RPBE at r²SCAN's lattice predicts that Ti replacing Al adjacent to Be replacing Al (TiAl–BeAl) in aluminum nitride (charge +1, Cs symmetry, atom: the defect's Be, with 3 N as neighbours) has an Einstein frequency along the stiffest axis (all other atoms fixed) of 661 cm^-1.
DFT (r2SCAN) gives Si replacing Zn adjacent to Li replacing Zn (SiZn–LiZn) in zinc oxide (charge +1, Cs symmetry, atom: the defect's Si, with 4 O as neighbours) (remark: further local modes may be missing) an Einstein frequency along the stiffest axis (all other atoms fixed) of 638 cm^-1, a single-atom vibrational frequency along the axis of intermediate stiffness with all other atoms frozen of 608 cm^-1 and a ν̃_E (softest axis, all other atoms fixed) of 607 cm^-1.
DFT (r2SCAN) gives P replacing Si adjacent to P replacing Si (PSi–PSi) in disilicon dinitride oxide (Cmc2_1, #36) (charge 0, C1 symmetry, atom: the defect's P, with 3 N and 1 O as neighbours) an Einstein frequency along the stiffest axis (all other atoms fixed) of 793 cm^-1, a single-atom vibrational frequency along the axis of intermediate stiffness with all other atoms frozen of 634 cm^-1 and a ν̃_E (softest axis, all other atoms fixed) of 595 cm^-1.
DFT (r2SCAN) gives interstitial H adjacent to Ta replacing Hf (H(i)–Ta(Hf)) in o-hafnium oxide (Pca2_1, #29) (charge 0, C1 symmetry, atom: the defect's H, with 1 Ta, 5 O and 1 Hf as neighbours) an Einstein frequency along the stiffest axis (all other atoms fixed) of 1829 cm^-1, a single-atom vibrational frequency along the axis of intermediate stiffness with all other atoms frozen of 1256 cm^-1 and a ν̃_E (softest axis, all other atoms fixed) of 1185 cm^-1.
DFT (r2SCAN) predicts that N on O's site next to N on O's site in beta-Ga2O3 (C2/m) (charge +2, at a 3-fold site of O, Ci symmetry, atom: one of the defect's two N, with 1 N and 2 Ga as neighbours) has an Einstein frequency along the stiffest axis (all other atoms fixed) of 1128 cm^-1, a single-atom vibrational frequency along the axis of intermediate stiffness with all other atoms frozen of 639 cm^-1 and a ν̃_E (softest axis, all other atoms fixed) of 411 cm^-1.
RPBE at r²SCAN's lattice gives F on N's site next to In on Ga's site in wurtzite GaN (P63mc) (charge +2, Cs symmetry, atom: the defect's F, with 3 Ga and 1 In as neighbours) an ωE (stiffest axis, all other atoms clamped, 72-site cell, 1 k-point) of 300 cm^-1.
RPBE at r²SCAN's lattice gives Si replacing Al (SiAl) in aluminum arsenide (charge +1, Td symmetry, atom: the defect's Si, with 4 As as neighbours) an ωE (stiffest axis, all other atoms clamped, 64-site cell, 1 k-point) of 343 cm^-1.
DFT (r2SCAN) gives C on S's site next to F on S's site in 2H-MoS2 (P63/mmc) (2H polytype, at the measured lattice, charge -1, Cs symmetry, atom: the defect's C, with 3 Mo as neighbours) an Einstein frequency along the stiffest axis (all other atoms fixed) of 700 cm^-1, a single-atom vibrational frequency along the axis of intermediate stiffness with all other atoms frozen of 628 cm^-1 and a ν̃_E (softest axis, all other atoms fixed) of 587 cm^-1.
DFT (r2SCAN) gives interstitial H adjacent to Cl replacing O (H(i)–Cl(O)) in cuprite cuprous oxide (charge 0, C1 symmetry, atom: the defect's H, with 3 Cu as neighbours) (remark: the structure may be metastable in r2SCAN; may depend on the cell's size and k-points) an Einstein frequency along the stiffest axis (all other atoms fixed) of 1549 cm^-1, a single-atom vibrational frequency along the axis of intermediate stiffness with all other atoms frozen of 1370 cm^-1 and a ν̃_E (softest axis, all other atoms fixed) of 927 cm^-1.
DFT (r2SCAN) predicts that N replacing O adjacent to As replacing Ge (NO–AsGe) in rutile germanium dioxide (P4_2/mnm, #136) (charge 0, Cs symmetry, atom: the defect's N, with 1 As and 2 Ge as neighbours) has an Einstein frequency along the stiffest axis (all other atoms fixed) of 918 cm^-1, a single-atom vibrational frequency along the axis of intermediate stiffness with all other atoms frozen of 789 cm^-1 and a ν̃_E (softest axis, all other atoms fixed) of 384 cm^-1.
RPBE at r²SCAN's lattice gives the nitrogen-vacancy (NV) center (VC–NC) in carbon (Fd-3m, #227) (charge -1, C3v symmetry, atom: the defect's N, with 3 C as neighbours) an Einstein frequency along the stiffest axis (all other atoms fixed) of 926 cm^-1.
DFT (r2SCAN) predicts that P replacing Ge adjacent to B replacing Ge (PGe–BGe) in zinc blende SiGe (an ordered alloy, charge 0, Cs symmetry, atom: the defect's B, with 4 Si as neighbours) has an Einstein frequency along the stiffest axis (all other atoms fixed) of 553 cm^-1, a single-atom vibrational frequency along the axis of intermediate stiffness with all other atoms frozen of 546 cm^-1 and a ν̃_E (softest axis, all other atoms fixed) of 521 cm^-1.
DFT (r2SCAN) predicts that a C vacancy adjacent to Mg replacing Si (VC–MgSi) in 4H-silicon carbide (P6_3mc, #186) (4H polytype, charge -2, Cs symmetry, atom: the defect's Mg, with 3 C as neighbours) has an Einstein frequency along the stiffest axis (all other atoms fixed) of 389 cm^-1, a single-atom vibrational frequency along the axis of intermediate stiffness with all other atoms frozen of 352 cm^-1 and a ν̃_E (softest axis, all other atoms fixed) of 273 cm^-1.
DFT (r2SCAN) gives N on O's site next to Ti on In's site in bixbyite In2O3 (Ia-3) (charge 0, C1 symmetry, atom: the defect's N, with 1 Ti, 3 In and 2 O as neighbours) (remark: the structure may be metastable in r2SCAN) an Einstein frequency along the stiffest axis (all other atoms fixed) of 695 cm^-1, a single-atom vibrational frequency along the axis of intermediate stiffness with all other atoms frozen of 452 cm^-1 and a ν̃_E (softest axis, all other atoms fixed) of 422 cm^-1.
DFT (r2SCAN) predicts that interstitial H adjacent to Be replacing Ga (H(i)–Be(Ga)) in CuAu-I ordered InGaAs2 (P-4m2, #115) (In and Ga in alternate (001) planes (the real alloy is mostly random), charge 0, Cs symmetry, atom: the defect's Be, with 1 H and 3 As as neighbours) (remark: the cell may be too small) has an Einstein frequency along the stiffest axis (all other atoms fixed) of 504 cm^-1, a single-atom vibrational frequency along the axis of intermediate stiffness with all other atoms frozen of 486 cm^-1 and a ν̃_E (softest axis, all other atoms fixed) of 269 cm^-1.
DFT (r2SCAN) gives interstitial H adjacent to P replacing Si (H(i)–P(Si)) in zirconium silicate (I4_1/amd, #141) (charge 0, Cs symmetry, atom: the defect's H, with 1 P as neighbours) an Einstein frequency along the stiffest axis (all other atoms fixed) of 2568 cm^-1, a single-atom vibrational frequency along the axis of intermediate stiffness with all other atoms frozen of 1478 cm^-1 and a ν̃_E (softest axis, all other atoms fixed) of 1051 cm^-1.